Calculated properties

PtSi<sub>2</sub> (Pnnm); optB88-vdW; heat of formation: -0.3 eV atom⁻¹
NbMo<sub>2</sub>Ru (Ama2); PET-OMAD-S (machine-learned potential); heat of formation: 0.0 eV atom⁻¹